formula & symmetry & functional & remark & result \\
\hline
trigonal In1 Na1 Sb1 (0001) surface & P$\bar{3}$m1 & the study of adsorption in HSE06+D4 (starting from r2SCAN's structures) & at this coverage & adsorption energy of H by HSE06+D4 1.10 eV; adsorption energy of H less that of CO by HSE06+D4 1.11 eV \\
V$_2$GaN MAX phase (10$\bar{1}$1) surface & - & r²SCAN & - & surface energy 1.86 J/m² \\